Simulation summary

compound, system, theory, remark, O 1s XPS peak shift toward higher binding energy from the average position inside the amorphous HfO2 before the defect is introduced [eV]
a-HfO2 on a-In3GaZn2O8, O atom (bonded to 1 O at 1.46 Å and 2 Hf at 2.19 to 2.32 Å; 2.7 Å from the defect's centre; 3.9 Å into the amorphous HfO2 from the interface) at interstitial O (charge 0; 2.8 Å into the amorphous HfO2 from the interface) in a stack, r2SCAN ΔSCF on HSE06 geometries, atoms' shifts narrowly missed their lab check; one small model of the interface; includes a wider rearrangement of the stack; atoms move off their sites; a final state kept from drawing electrons into an empty level, 2.31